Simulation summary

Al6Cu3Mn2Re [No. 12], ε_[001] = +3%, uniaxial by PET-OMat-S (machine-learned potential) => strain energy 3.421 meV atom⁻¹, uniaxial stress (tension positive) 2.758 GPa